Computed values

When carbon diselenide (space group #205) is calculated with r2SCAN+rVV10, the hole effective mass (harmonic mean over directions) is 1.164 m_0.

When Sn2MgO3 (space group #12) (-3% biaxial strain parallel to (001)) is calculated with rev-vdW-DF2, the computed VBM–CBM gap is 1.62 eV.

We ran PET-OMat-S (machine-learned potential) on Ga3Ru8V4Si (space group #47) and found that its atomic volume is 13.5 Å³/atom.

When ZnFe2Si (space group #123) (uniaxial [001] strain of +1.5%) is calculated with DFT (PBEsol), the total magnetic moment per atom is 0.34 μB/atom.

When RuO4 (space group C2/c) (at 1 GPa) is calculated with SCAN (remark: doubtful), the hole effective mass (harmonic mean over directions) is 4.471 m_0.

When Ga5B3N7As (space group #156) is calculated with rVV10, the ΔEf is -0.31 eV per atom.

We ran PET-OMat-S (machine-learned potential) on AgFeSnSe4 (space group Imma) and found that its GH is 23.50 GPa, its Young's modulus (Voigt–Reuss–Hill average) is 62.08 GPa, its polycrystalline Poisson's ratio ν (Hill average) is 0.321, its longitudinal wave velocity of the polycrystalline aggregate is 3.800 km/s, its transverse acoustic velocity vT in polycrystalline form is 1.952 km/s and its Debye temperature (elastic) is 228.8 K.

When Ba2SO (space group #58) is calculated with HSE06 hybrid DFT, the computed VBM–CBM gap is 3.15 eV.

We ran r2SCAN meta-GGA on Th2NAsO (space group #1) and found that its electron effective mass is 0.71 m_0.

We ran r2SCAN meta-GGA on InAlCdS2Te2 (space group #5) (constrained to the CdAlGaS2Te2 lattice) and found that its average distance from each atom to its closest neighbor is 2.422 Å and its average In-site bond length (4 nearest neighbors) is 2.619 Å.

When Ni9PtFeMn (space group #99) (-2.4% biaxial strain parallel to (001)) is calculated with DFT (PBEsol), the εzz (z normal to the (001) plane) is 2.741 %.

We ran SG4 on Sr2CuInO3S (space group P4/nmm) and found that its electron effective mass is 0.22 m_0.

When Bi2ZnMgPd8Mn4 (space group #12) is calculated with DFT (PBEsol), the bulk modulus K is 128 GPa.

When HgCrO2 (space group #166) (up-down-up-down spin configuration) is calculated with mBEEF, the density of states within about 0.4 eV of the Fermi energy is 0.582 states/eV per atom, the largest local spin magnetic moment μ_spin is 2.443 Bohr magnetons and the magnetic energy difference ΔE vs. the FM-start calculation is 112.8 meV per Cr atom.

We ran mBEEF on InTi3N (space group #221) (-1.2% biaxial strain parallel to (111)) and found that its atomic volume is 14.5 Å³/atom.

We ran SevenNet-l3i5 (machine-learned potential) on Co2RhSc3Ge3 (space group #38) and found that its GH is 42.05 GPa, its Young's modulus (Voigt–Reuss–Hill average) is 114.1 GPa, its polycrystalline Poisson's ratio ν (Hill average) is 0.357, its longitudinal wave velocity of the polycrystalline aggregate is 5.317 km/s, its transverse acoustic velocity vT in polycrystalline form is 2.507 km/s and its Debye temperature (elastic) is 334.6 K.